DFT results

compound; symmetry; case; functional; remark; result
3C-silicon carbide; #216; gold-on-silicon substitution (Au_{Si}), charge state 0, 3 unpaired spins, defect concentration 1e20 cm⁻³; HSE06 (partly with r²SCAN force constants) + T-matrix and Boltzmann transport; "the same calculation in r2SCAN missed its lab check; leaves out scattering by the defect's spin or reorientation; from a small supercell, whose images affect the defect strongly"; "mean phonon-defect scattering rate from the mass change alone (2 THz) 3.9 ns⁻¹; mean phonon-defect scattering rate from the mass change alone (3 THz) 54 ns⁻¹; mean phonon-defect scattering rate from the mass change alone (4 THz) 780 ns⁻¹; mean phonon-defect scattering rate from the mass change alone (6 THz) 130 ns⁻¹; mean phonon-defect scattering rate from the mass change alone (8 THz) 65 ns⁻¹; mean phonon-defect scattering rate from the mass change alone (12 THz) 64 ns⁻¹"
beta-gallium oxide; -; tin-on-gallium substitution (Sn_{Ga}), octahedral Ga site, +1 charge state, free-carrier scattering neglected, defect concentration 1×10²⁰ cm⁻³; r²SCAN + T-matrix and Boltzmann transport; "this method missed its lab check on dopants that give free carriers; the longest shear waves are probably too slow"; mean phonon-defect scattering rate from the mass change alone (1 THz) 0.043 ns⁻¹